HSE gives a substitutional Nb dopant in diamond-cubic germanium (space group Fd-3m, #227) (lowest-energy configuration for each charge state) a relaxation volume of the defect with charge 0 of 9.5 Å3, a biaxial strain coefficient of the defect formation energy ((001) plane, tensile positive), lowest value over all orientations, charge state 0 of -69 meV/%, a largest (most positive or least negative) strain derivative of the formation energy among defect orientations, (001) biaxial tension, q = 0 of -29 meV/%, a strain sensitivity of the defect formation energy under [110] uniaxial tensile stress, signed minimum over orientations (q = 0) of -34 meV/% and a maximum ∂E_form/∂ε over orientations, uniaxial tension along [110] with lateral relaxation, charge state 0 of -14 meV/%.
r²SCAN+rVV10 gives a short-circuited HfN(110)/Hf₀.₅Zr₀.₅O₂(001)/HfN(110) capacitor with a ferroelectric Pca2_1 film (8 cation monolayers, chemically ordered, rocksalt HfN epitaxially strained to the ferroelectric, atomically sharp interfaces, monodomain, P referenced to the Fm-3m fluorite phase) (remark: this method missed its lab check; the electrode is strained by up to 5.1%; includes any change in the interface's bonding) an effective screening length λ of 0.051 angstrom.
harmonic transition-state theory on rev-vdW-DF2 gives the elementary step *SiCl₄ → *SiCl₃ + *Cl on Si-terminated C54-TiSi₂(111) in the presence of 1.7 preadsorbed C₆H₆ per nm² (surface cell area 1.82 nm²) (remark: this method missed its lab check on clean surfaces' barriers; may be too fast, as any rise to the separated fragments isn't counted) a base-10 logarithm of the forward reaction rate constant in s⁻¹ at 200 °C of 6.9, a base-10 logarithm of the forward reaction rate constant in s⁻¹ at 300 °C of 7.9, a base-10 logarithm of the forward reaction rate constant in s⁻¹ at 400 °C of 8.6 and a base-10 logarithm of the reaction probability per incident gas molecule at 300 °C, if not blocked by the layer of -3.7.
r²SCAN+rVV10 gives Hf(NEtMe)4 adsorbed on bare bixbyite Y2O3(111) (undissociated, 0.52 molecules/nm²) a q_ads (Bader, net) of -0.16 e and a vacuum level shift ΔE_vac due to adsorption of -0.12 eV.
HSE06 on r²SCAN geometries gives an O atom (bonded to 3 In and 1 Zn at 2.07 to 2.22 Å) in amorphous 3:1:1 indium-gallium-zinc oxide (non-defective cell, melt-quench realization 5) (remark: such values missed their lab check; a learned potential made the glass) a ¹⁷O quadrupole coupling C_Q (eQV_zz/h) of 0.83 MHz.
HSE predicts that Pb replacing Hf in HfZrO₄ (HZO) (space group P2₁, #4) (ordered compound, μi set to the pure elements) (remark: a hybrid suits this metal reservoir poorly; not checked against measurements) has a midgap formation energy of 9.02 eV, a lowest-formation-energy charge state at midgap of 0.00 e, a defect formation energy of the 0 charge state for EF at the valence band edge of 9.02 eV and a defect formation energy of the -2 charge state for EF at the valence band edge of 15.09 eV.
r²SCAN predicts that the metal atom (of those within 4 Å) whose 1s level changes most at interstitial H (charge +1) in amorphous Ga2O3 (remark: such values missed their lab check; a learned potential made the glass; some sites include a lasting rearrangement of the glass) has a mean abs. C_Q(⁷¹Ga), 3 GaO_6 sites of 10.5 MHz.
DD-PBE0 on HSE06 geometries gives vanadium replacing Si neighboring Sc replacing Si in 4H-silicon carbide (space group P6₃mc, #186) (4H polytype, charge -1, spin 1/2, on the quasi-cubic site of Si and the quasi-cubic site of Si, about C1 symmetry, nucleus: Si with 4 C at 1.83 to 1.90 Å, 3.15 Å from the atom with the most spin) a net spin within the atom's Voronoi cell of 0.007 electrons.
r²SCAN predicts that an Ge atom inserted into amorphous TaC (seeded in the largest open-volume sites and relaxed, site-averaged) (remark: this method missed its lab check; a learned potential made the glass; an estimate, as the glass settled further at some sites; the glass settled further at some sites; some hops don't start from their lowest state; single hops understate the barrier to diffusion) has a solution energy at the easiest hop's saddle against bulk Ge of 2.53 eV.
HSE predicts that Ge replacing Ga neighboring Cd replacing Ga in wurtzite gallium nitride (charge +1, spin 1/2, about C1 symmetry, nucleus: Cd with 4 N at 2.13 to 2.27 Å, part of the defect, 2.27 Å from the atom with the most spin) (remark: the isotropic part lacks core polarization) has a principal component of the ¹¹¹Cd A tensor smallest in absolute value of 352 MHz, a principal component of the ¹¹¹Cd A tensor intermediate in absolute value of 492 MHz and a largest-magnitude principal value of the ¹¹¹Cd hyperfine tensor of 502 MHz.
r²SCAN on HSE06 geometries predicts that Li replacing Zn neighboring a Ga antisite on the Zn site in InGaZnO₄ (IGZO) (space group P2/m, #10) (Ga and Zn ordered in rows, charge +1, spin 1/2, about C1 symmetry, nucleus: O with 1 Ga at 1.92 Å, 1 Li at 2.01 Å and 1 Zn at 2.04 Å, with the most spin) has an electric quadrupole interaction constant eQV_zz/h of O-17 of -11.4 MHz and a net spin within the atom's Voronoi cell of 0.732 electrons.
r²SCAN predicts that an In atom (bonded to 6 O; to 5 O without the defect; 3.43 Å from the defect) at interstitial H (charge -1; as H on metal; nearest metals Zn at 1.6 Å, In at 1.9 Å, In at 2.8 Å, Ga at 3.1 Å and In at 3.4 Å) in amorphous 3:2:1 indium-gallium-zinc oxide (remark: not checked against measurements; a learned potential made the glass; usually not the lowest form at this charge; includes a lasting rearrangement of the glass; without the cell's charged background, about 0.2 eV higher per unit of positive charge; with the core hole its sign may differ) has an initial-state In 1s binding energy relative to the average for indium in the defect-free film of 0.19 eV and an In 1s BE shift (initial state only, same atom, defective minus pristine) of 0.00 eV.
r²SCAN+rVV10 predicts that a bilayer of ZrSSe (Se-Zr-S from the bottom) on ZrSSe (S-Zr-Se from the bottom) with its upper layer shifted 7/12 of the cell's long diagonal from AbC CaB stacking (in-plane positions lettered from the bottom up, anions as capitals, AbC AbC corresponds to 1/3) (remark: not checked against measurements) has an energy difference ΔE from the AbC AbC configuration of 29.00 meV per unit cell and a van der Waals gap (distance between facing atomic planes) of 3.271 angstrom.
r²SCAN gives vacancy-mediated Cd diffusion in TiSi (titanium monosilicide) (space group Pnma, #62) (substituting for Si, with an Si vacancy partner, cell setting b < c < a) (remark: this method missed its lab check; an upper bound) an activation energy of diffusion at a fixed vacancy concentration of 3.04 eV.
HSE predicts that migration of the S_{O}–v_{O} pair in anatase (titanium dioxide) (path: the lowest for long-range travel, charge +2) (remark: not checked against measurements) has a migration barrier of 2.03 eV.
r²SCAN predicts that a Zn atom (neighbours O at 1.91, 1.93, 1.95 and 2.05 Å; nearest metal Ga at 3.00 Å; 3.68 Å from the defect) at interstitial H (charge +1; as a hydroxyl; nearest metals Zn at 2.4 Å, Ga at 2.5 Å, In at 2.7 Å, In at 2.7 Å and In at 3.0 Å) in amorphous 5:1:6 indium-gallium-zinc oxide (remark: such values missed their lab check; a learned potential made the glass; includes a lasting rearrangement of the glass) has a QCC C_Q for Zn-67 of 20.0 MHz and an asymmetry parameter η of the electric field gradient tensor of 0.43.
HSE predicts that an interstitial H atom neighboring Ag replacing Zn in zincite (zinc oxide) (charge +1, spin 1/2, about Cs symmetry, nucleus: O with 4 Zn at 1.99 to 2.00 Å, 2.99 Å from the atom with the most spin) (remark: sensitive to the k-mesh) has a local p-channel spin population (PAW-sphere projection) of 0.008 electrons.
r²SCAN+rVV10//rev-vdW-DF2 predicts that the reaction IrCl* → Ir* + Cl* on Al/Ir-terminated IrAl(110) precovered with 6.8 Al(CH3) per nm² (surface cell area 1.02 nm²) (remark: the same calculation in rev-vdW-DF2 missed its lab check on clean surfaces' barriers; only an estimate, as no saddle converged) has an Ea from the adsorbed reactant of 2.24 eV and a transition-state energy relative to that on the clean surface, both referenced to the gas phase of -0.32 eV.
DD-RSH-CAM predicts that Sn on Se's site in MgZnSe2 (space group P-4m2) (an ordered alloy) (remark: this charge state isn't settled) has a r_min(Sn–Zn), charge state q = +1 of 2.62 angstrom, an off-center distance of the Sn dopant, charge state +1 of 0.60 angstrom, a r_min(Sn–Zn), charge state q = 0 of 2.58 angstrom, an off-center distance of the Sn dopant, charge state 0 of 0.35 angstrom, a r_min(Sn–Zn), charge state q = -1 of 2.54 angstrom and an off-center distance of the Sn dopant, charge state -1 of 0.12 angstrom.
PBE0-D3(BJ)//ωB97X-D3(BJ) gives the ligand-exchange pathway from Hf(CH₃O)₂(CH₃)₂ + Al(CH₃)₃ to Hf(CH₃O)(CH₃)₃ + Al(CH₃O)(CH₃)₂ in the gas phase (remark: not checked against measurements) a ΔrH(298 K) of 49.5 kJ/mol.
r²SCAN+rVV10 gives one N2 molecule in amorphous SiOₓ with x = 1.75 (modelled as Si40O70) (at one cell's bottleneck, in a ring of 7 Si and 6 O atoms, centred 2.38 Å from the nearest atom of the undisturbed glass, closest contact N to O 2.63 Å) (remark: not checked against measurements; the glass is a bond-switching model) a permeation barrier (highest point on the lowest-barrier path through the glass, relative to the free gas) of 0.45 eV, an Ea for diffusion (highest transition state on the easiest route through the glass vs. the most stable site) of 0.74 eV and a zero-point energy correction to the permeation barrier of 0.05 eV.
RPBE//rev-vdW-DF2 predicts that the reaction Al(CH3)2Cl2* + NiCl* → Al(CH3)Cl2* + Ni(CH3)Cl* on Al-terminated Ni2Al3(10-11) (remark: this method puts whole depositions too far uphill) has a reaction energy relative to isolated adsorbed species, without coadsorbate interactions of -0.29 eV.
binary-encounter-Bethe (BEB) theory on G0W0 levels//ωB97X-D3(BJ) gives gaseous MgCp2(NH3) (name: amminebis(cyclopentadienyl)magnesium) (remark: not checked against measurements) an ionization rate constant Kiz for Maxwellian electrons at Te = 2 eV of 2.1e-15 m³/s, an ionization rate constant Kiz for Maxwellian electrons at Te = 3 eV of 1.2e-14 m³/s, an ionization rate constant Kiz for Maxwellian electrons at Te = 5 eV of 5.8e-14 m³/s and an ionization rate constant Kiz for Maxwellian electrons at Te = 10 eV of 2.5e-13 m³/s.
HSE06 ΔSCF on r²SCAN+rVV10 geometries gives a Ti atom (bonded to 4 N, and to O of the surface) of intact adsorbed Ti(NMe2)4 on (-111)-oriented monoclinic ZrO₂ after surface hydroxylation (4.5 × 10¹⁴ OH/cm² in bridging sites) (surface coverage 0.75 nm⁻²) (remark: not checked against measurements; a bond of the surface opens; less sure for a transition metal in a compound) a core-level Ti 2p3/2 binding-energy shift (relative to Ti bonded to 4 N in gaseous Ti(NMe2)4) of 0.35 eV.
r²SCAN predicts that S trapped at a vacancy of O in RuO₂ (ruthenium(IV) oxide) (space group P4₂/mnm, #136) (S adjacent to 3 Ru and 1 O) (remark: run without spin, though r2SCAN would give the crystal moments) has a S LVM energy (lowest of 3 modes, fixed host) of 30 meV, a ħω_2 of S in the frozen host (ω1 ≤ ω2 ≤ ω3) of 60 meV and an energy of the highest of the three local vibrational modes of S in a frozen host lattice of 72 meV.
DLPNO-CCSD(T)/CBS//B3LYP-D4 plus ωB97M-V/SMD solvation gives the aqueous cleavage of the Si-N bond of SiF3-N(SiH3)2 (a cluster model of silicon nitride) by OH⁻ (2 further explicit waters, etchant at 1 mol/L, associative path) (remark: this method missed its lab check; no saddle was found, so a constrained structure stands in for it; in ωB97M-V/SMD it lies below a neighboring minimum, so is no barrier from that side) a first transition-state free energy with respect to infinitely separated reactants (silicon–oxygen bond formation and hydrogen transfer, 25 °C) of 36.7 kJ/mol.
HSE06 at r²SCAN's lattice gives Ge on C's site next to O on C's site in C (space group Fd-3m) (charge 0, Cs symmetry) a mean separation of the defect's oxygen atom from 2 neighbouring carbon atoms of 1.401 angstrom.
r²SCAN predicts that a Zn atom (bonded to 4 O; 3.52 Å from the defect) at interstitial H (charge -1; as H on metal; nearest metals Zn at 1.6 Å, In at 1.8 Å, Zn at 2.4 Å, Zn at 2.9 Å and Zn at 3.1 Å) in amorphous In-Zn-O with In:Zn = 1:2 (remark: such values missed their lab check; a learned potential made the glass; usually not the lowest form at this charge) has a QCC C_Q for Zn-67 of 23.1 MHz and an asymmetry parameter η of the electric field gradient tensor of 0.62.
harmonic transition-state theory on r²SCAN+rVV10//rev-vdW-DF2 gives the reaction Al(CH₃)₂Cl* → Al(CH₃)Cl* + CH₃* on Al/Ni-terminated NiAl(110) precovered with 8.5 CO per nm² (surface cell area 0.94 nm²) (remark: the same calculation in rev-vdW-DF2 missed its lab check on clean surfaces' barriers; the barrier may be too high, as the path starts above the reactants' lowest state; any barrier to entering the layer is left out; may be too fast, as any rise to the separated fragments isn't counted) a base-10 logarithm of the reaction probability per incident gas molecule at 300 °C, if not blocked by the layer of -7.9.
HSE06 on r²SCAN geometries predicts that an O atom (bonded to 1 In, 1 Ga and 1 Zn at 1.91 to 2.44 Å) in amorphous 1:4:1 indium-gallium-zinc oxide (non-defective cell, melt-quench realization 3) (remark: such values missed their lab check; a learned potential made the glass) has a ¹⁷O quadrupole coupling C_Q (eQV_zz/h) of 5.32 MHz.
ωB97M-V//r²SCAN+rVV10 gives the etch reaction ZnF2(s) + N2H4(g) → ZnF2(N2H4)(g) of crystalline ZnF₂ (space group P42/mnm) (remark: only r2SCAN+rVV10 has a lab check's verdict) an overall reaction energy, normalised to the number of atoms removed of 1.69 eV.
harmonic transition-state theory on RPBE//rev-vdW-DF2 gives the reaction Ir(acac)(CO)2* → Ir(acac)(CO)* + CO* on Ir(211) precovered with 7.7 CO per nm² (1.82 nm² cell, acac: acetylacetonate) (remark: may be too fast, as any rise to the separated fragments isn't counted) a base-10 logarithm of the reaction probability per incident gas molecule at 300 °C, if not blocked by the layer of -25.1.